DFT results

PBEsol run on Co2Si [Pnma], randomly placed Co vacancies, 3.1 per 100 lattice sites, or 5% of the Co sites, begun with parallel moments finished: shortest Si–Si distance = 2.89 Å, minimum interatomic distance r_min for Si-Co pairs = 2.20 Å, shortest Co–Co distance = 2.38 Å